Computed values

crystal	symmetry	functional	result	observed
RhRu₂Ni	P3m1, trigonal	PET-OMat-S (machine-learned potential)	elastic stiffness coefficient c44 92.08 GPa; Hill-averaged Poisson ratio 0.297; polycrystalline longitudinal sound velocity 5.975 km s⁻¹; transverse acoustic velocity vT in polycrystalline form 3.210 km s⁻¹; Debye temperature from elastic constants 451.1 K	-
Te-I	-	PET-MAD-S 1.6+D3(BJ) (machine-learned potential)	elastic stiffness coefficient c44 27.71 GPa; Hill-averaged Poisson ratio 0.310	C44 = 32.7 GPa (single crystal), Poisson's ratio = 0.33 (hexagonal)
Zr₅Sn₃	P6₃/mcm, hexagonal	PBEsol	elastic stiffness coefficient c44 56.03 GPa; Hill-averaged Poisson ratio 0.278; polycrystalline longitudinal sound velocity 5.039 km s⁻¹; transverse acoustic velocity vT in polycrystalline form 2.795 km s⁻¹; Debye temperature from elastic constants 330.3 K	-
CaF2-type PtGa₂	-	PBE	elastic stiffness coefficient c44 27.29 GPa	-